Task: estimate the r²SCAN result for Nb6GeC3 [P21/m].
Answer: width of the photon-energy interval showing hyperbolic behaviour 0.00 eV, CIELAB chroma 4, CIELAB lightness 78, a* (redness/greenness) -1, colour coordinate b* 4 and smallest eigenvalue of the plasma frequency tensor 2.10 eV

Task: estimate the phonons alone in PBEsol, with the spins held in order, at 300 K result for inverse Heusler Mn$_{2}$RuSi.
Answer: phonon contribution to the electrical resistivity at 300 K 26.19 micro-ohm cm

Q: What does r²SCAN+rVV10 give for NaBaSi [No. 63]?
A: The compression modulus is 20 GPa.

Q: What does optB86b-vdW give for Li$_{2}$TaN$_{2}$F [No. 164]?
A: The volume is 9.9 Å³/atom.